Calculated properties

At the HSE06 level, a neutral interstitial H atom in Br5 Cs2 I1 Th1 (I4mm, no. 107) (36-site supercell) shows a largest displacement magnitude among host-lattice atoms of 0.234 angstrom.